Within HSE06, PtPdAg4 in Pmmm is found to have a DOS near EF (about ±0.2 eV) of 0.215 states/eV per atom, a G_VRH of 39.11 GPa, an E_VRH of 106.0 GPa, a Poisson's ratio (Voigt–Reuss–Hill average) of 0.356, a longitudinal sound velocity vl (polycrystalline) of 3.784 km/s and a S-wave velocity of the polycrystalline material of 1.791 km/s.